When I_i in trinickel silicide (Pm-3m) (another low site, I takes a site of Si and pushes that atom out, I next to 12 Ni, host Si/Ni displaced off the lattice sites, 0.02 Å from the nearest ideal Si site) is calculated with r2SCAN+rVV10 on rescaled r2SCAN geometries (remark: not checked against measurements; the lowest interstitial has a host atom off its site, which may take a high barrier to reach; the whole cell distorts with the interstitial, so it may depend much on the cell's size; the small cell strains the interstitial, raising its energy), the site energy relative to the r2SCAN minimum, which has I neighbouring 12 Ni with displaced host Ni/Si, without zero-point correction is 0.08 eV.
When F_i in dimolybdenum carbide (Pbcn) (another low-energy site, F with 6 Mo and 5 C neighbors, 1.87 Å from the nearest ideal Mo lattice position) is calculated with RPBE on rescaled r2SCAN geometries (remark: not checked against measurements), the energy above the r2SCAN ground-state configuration (F coordinated by 3 Mo and 1 C, ZPE not included) is 0.03 eV.
We ran r2SCAN+rVV10 on rescaled r2SCAN geometries on B_i in tantalum mononitride (P-62m) (non-ground-state site, B occupying an N site and displacing its N, CN 1 (N), host N off lattice sites, d = 0.29 Å to nearest ideal N site) (remark: not checked against measurements) and found that its site energy relative to the r2SCAN minimum, B surrounded by 1 N with displaced host N, ZPE-uncorrected is 0.04 eV.
When interstitial C in HfN (Fm-3m) (another low site, C takes a site of N and pushes that atom out, C next to 1 N, host N displaced off the lattice sites, 0.01 Å from the nearest ideal N site) is calculated with RPBE on rescaled r2SCAN geometries (remark: not checked against measurements), the ΔE without ZPE vs. the lowest-energy r2SCAN site (C next to 6 Hf and 1 N, host N off-lattice) is 0.03 eV.
When interstitial Ar in TiC (Fm-3m) (another low site, Ar takes a site of C and pushes that atom out, Ar next to 6 Ti and 13 C, host C displaced off the lattice sites, 0.06 Å from the nearest ideal C site) is calculated with r2SCAN+rVV10 on rescaled r2SCAN geometries (remark: not checked against measurements; the lowest interstitial has a host atom off its site, which may take a high barrier to reach), the ΔE without ZPE vs. the lowest-energy r2SCAN site (Ar next to 6 Ti and 4 C, host C off-lattice) is 0.17 eV.
When H_i in Ta4N5 (I4/m) (additional low-lying site, H in 1-fold N coordination, offset by 1.22 Å from the nearest unrelaxed N position) is calculated with r2SCAN meta-GGA (remark: not checked against measurements), the energy above the r2SCAN ground-state configuration (H coordinated by 1 N, ZPE not included) is 0.00 eV.
When interstitial C in TiB2 (P6/mmm) (another low site, C next to 4 B and 2 Ti, 1.54 Å from the nearest ideal Ti site) is calculated with RPBE on rescaled r2SCAN geometries (remark: not checked against measurements), the site energy relative to the r2SCAN minimum, C surrounded by 2 B with displaced host B, ZPE-uncorrected is 0.05 eV.
When Ar_i in palladium (Fm-3m) (non-ground-state site, Ar occupying an Pd site and displacing its Pd, CN 13 (Pd), host Pd off lattice sites, d = 0.06 Å to nearest ideal Pd site) is calculated with r2SCAN meta-GGA (remark: not checked against measurements; run without spin, though r2SCAN would give the crystal moments; the small cell strains the interstitial, raising its energy), the site energy relative to the r2SCAN minimum, Ar surrounded by 13 Pd with displaced host Pd, ZPE-uncorrected is 0.06 eV.
We ran r2SCAN meta-GGA on F_i in Nb4N3 (I4/mmm) (another low-energy site, F with 6 Nb and 12 N neighbors, 2.07 Å from the nearest ideal Nb lattice position) (remark: not checked against measurements; the lowest interstitial has a host atom off its site, which may take a high barrier to reach) and found that its ΔE without ZPE vs. the lowest-energy r2SCAN site (F next to 6 Nb and 6 N, host N off-lattice) is 0.14 eV.